| crystal | space group | system | theory | figure of merit zT at 600 K and optimal hole doping, with κ_l scaled from its 300 K value |
|---|---|---|---|---|
| Bi4Te3S3 | R3m | - | derived from AMSET without the carriers' screening of phonons (r2SCAN's bands fitted to HSE06's, with spin-orbit coupling), and from the phonons' Boltzmann equation (r2SCAN+rVV10) | 0.234 |
| BeCdSi2P4 | I-4 | - | derived from AMSET without the carriers' screening of phonons (r2SCAN's bands fitted to HSE06's, with spin-orbit coupling), and from the phonons' Boltzmann equation (r2SCAN) | 0.2 |
| Bi2OS2 | P4/nmm | - | derived from AMSET without the carriers' screening of phonons (r2SCAN's bands fitted to HSE06's, with spin-orbit coupling), and from the phonons' Boltzmann equation (r2SCAN+rVV10) | 0.55 |
| Cu2CdGeSe3S | Cm | - | derived from AMSET without the carriers' screening of phonons (r2SCAN's bands fitted to HSE06's, with spin-orbit coupling), and from the phonons' Boltzmann equation (r2SCAN) | 0.54 |
| barium zinc antimonide Ba2ZnSb2 | Ibam | - | derived from AMSET without the carriers' screening of phonons (r2SCAN's bands fitted to HSE06's, with spin-orbit coupling), and from the phonons' Boltzmann equation (r2SCAN) | 0.519 |
| CuCdGaS3 | Cm | - | derived from AMSET without the carriers' screening of phonons (r2SCAN's bands fitted to HSE06's, with spin-orbit coupling), and from the phonons' Boltzmann equation (r2SCAN+rVV10) | 0.201 |
| barium zinc sulfide BaZnS2 | Pnma | - | derived from AMSET without the carriers' screening of phonons (r2SCAN's bands fitted to HSE06's, with spin-orbit coupling), and from the phonons' Boltzmann equation (r2SCAN+rVV10) | 0.231 |
| Ca3AsN | Pnma | - | derived from AMSET without the carriers' screening of phonons (r2SCAN's bands fitted to HSE06's, with spin-orbit coupling), and from the phonons' Boltzmann equation (r2SCAN+rVV10) | 0.192 |
| ordered CdTe0.75Se0.25 | P-43m | - | derived from AMSET without the carriers' screening of phonons (r2SCAN's bands fitted to HSE06's, with spin-orbit coupling), and from the phonons' Boltzmann equation (r2SCAN+rVV10) | 0.34 |
| BeSb2Si | I-42d | - | derived from AMSET without the carriers' screening of phonons (r2SCAN's bands fitted to HSE06's, with spin-orbit coupling), and from the phonons' Boltzmann equation (r2SCAN+rVV10) | 0.095 |
| calcium tin oxide Ca9Sn3O2 | P-3m1 | - | derived from AMSET without the carriers' screening of phonons (r2SCAN's bands fitted to HSE06's, with spin-orbit coupling), and from the phonons' Boltzmann equation (r2SCAN) | 0.23 |
| MgSTeZn | R3m | - | derived from AMSET without the carriers' screening of phonons (r2SCAN's bands fitted to HSE06's, with spin-orbit coupling), and from the phonons' Boltzmann equation (r2SCAN+rVV10) | 0.061 |
| ordered ZnTe0.5S0.5 | I-42d | temperature: 600, bands: hse06, carriers: holes, doping: 19 | derived from AMSET without the carriers' screening of phonons (r2SCAN's bands fitted to HSE06's, with spin-orbit coupling), and from the phonons' Boltzmann equation (r2SCAN+rVV10) | 0.088 |
| calcium tin selenide Ca3SnSe4 | P4/mmm | - | derived from AMSET without the carriers' screening of phonons (r2SCAN's bands fitted to HSE06's, with spin-orbit coupling), and from the phonons' Boltzmann equation (r2SCAN) | 0.276 |
| Cu2S2SiTe2Zn | C2 | - | derived from AMSET without the carriers' screening of phonons (r2SCAN's bands fitted to HSE06's, with spin-orbit coupling), and from the phonons' Boltzmann equation (r2SCAN) | 0.356 |
| Ag2CdSiTe4 | I-4 | temperature: 300 | derived from AMSET without the carriers' screening of phonons (r2SCAN's bands fitted to HSE06's, with spin-orbit coupling), and from the phonons' Boltzmann equation (r2SCAN+rVV10) | 1.38 |
| ZnInAsS | R3m | - | derived from AMSET without the carriers' screening of phonons (r2SCAN's bands fitted to HSE06's, with spin-orbit coupling), and from the phonons' Boltzmann equation (r2SCAN+rVV10) | 0.115 |